First-principles data

Formula	Symmetry	System	Theory	Density of states within about 0.2 eV of the Fermi level [states/eV per atom]
PtPd2Ge2 (010)	Cmc2_1, No. 36	13.6 Å film	DFT (r2SCAN)	0.245